formula  case  theory  remark  Mo 3d5/2 BE (vs. EF, one-point calibration to experiment) [eV]  EB(Mo 3d5/2) − EB(substrate Mo 3d5/2) [eV]  Mo 3d5/2 CLS in the initial-state approximation, relative to the substrate peak [eV]  Mo 3d5/2 core-level shift from the substrate line (final-state part only) [eV]
clean Mo(110)  surface Mo atom (bonded to 10 Mo, and to N of the adsorbate; 0.1 Å above the adsorbate-free surface's top heavy atom) beside intact adsorbed pyrrole, surface coverage 0.89 nm⁻²  r2SCAN ΔSCF on r2SCAN+rVV10 geometries  its lab check passed, but had no case like this  227.91  0.01  0.17  -0.16